{"compound": "GaAl2P3", "space_group": "C2221", "method": "PBEsol", "K_0 [GPa]": 86}
{"compound": "CdHg2S2Se", "space_group": "Cmc2_1, No. 36", "method": "PBEsol", "K_0 [GPa]": 57}
{"compound": "Sc2Pt2BiSb", "space_group": "P-4m2, No. 115", "method": "PET-OMAD-S (machine-learned potential)", "K_0 [GPa]": 112}
{"compound": "CdPbSb2", "space_group": "I-42d, No. 122", "method": "PBEsol", "K_0 [GPa]": 39}